Calculated properties

r2SCAN+rVV10 predicts that the Al2O3(0001) (corundum structure)/Ni(111) interface (remark: this method failed a lab check: a work of adhesion's change between two substrates) has a work of separation of 1.45 J/m², a work of adhesion (at most twice the metal's surface energy) of 1.45 J/m² and a contact angle of 114 degrees. When Ni on Al2O3 is measured, the work of adhesion is 0.435 J/m² (polycrystal, solid metal, sintered at 1000 C in H2).

r2SCAN+rVV10 with HSE06 band edges gives Fm-3m SrS(100) on P42/mnm GeO2(110), fit 2 a valence offset (film less substrate) of 3.13 eV and a conduction offset (film less substrate) of 2.80 eV.

r2SCAN+rVV10 predicts that the HfN(001) (rock salt structure)/CoAl(110) interface has a work of separation of 3.21 J/m², a work of adhesion (at most twice the metal's surface energy) of 3.21 J/m², a contact angle of 78.3 degrees and a spacing of 2.22 Å.

r2SCAN+rVV10 gives MgF2(110) covered by CuTe(001) a shortest distance across of 3.14 Å and an interface dipole of -0.0922 eV.

r2SCAN+rVV10 predicts that cubic GeTe(111) covered by ZrS2(0001) has a work of separation of 0.296 J/m², a shortest distance across of 2.83 Å and an interface dipole of 0.779 eV.

r²SCAN predicts that Cr1 Ir1 O4 in Cmmm, no. 65 has a density of 8.42 g/cm³, an energy above competing phases of 2 meV/atom, a cohesive energy of 5.24 eV/atom and a states at Fermi level of 0.28 per eV per atom.

r2SCAN+rVV10 gives P63/mmc Ti2AlC(0001) on Fm-3m Cu(110), fit 4 a work of separation of 4.04 J/m², a shortest distance across of 2.49 Å and a contact potential of 0.226 eV.

r2SCAN+rVV10 gives orthorhombic CaSnO3(010) covered by tetragonal YSi2(001) (remark: this method failed a lab check: work of separation) a work of separation of 2.29 J/m².

r2SCAN+rVV10 predicts that DyNiSb(110) covered by KPrTe2(10-14) has a work of separation of 0.965 J/m², a shortest distance across of 2.59 Å and an interface dipole of -0.471 eV.

r2SCAN+rVV10 gives Pbcn Rh2O3(001) on Pa-3 MgTe2(110) a work of separation of 2.18 J/m², a shortest distance across of 1.96 Å and an interface dipole of 1.19 eV.

HSE06 + spin-orbit coupling predicts that the junction between GaAsP (P content 56.25%) and AlP (substrate: GaP(110)) has an electron barrier from the first layer into the second of -0.509 eV, a hole barrier from the first layer into the second of 0.960 eV, a computed first layer's gap of 1.74 eV and a computed second layer's gap of 2.19 eV.

r²SCAN predicts that ordered NiGe0.125Si0.875 in P-1, no. 2 has a volume of 12.1 Å³ per atom.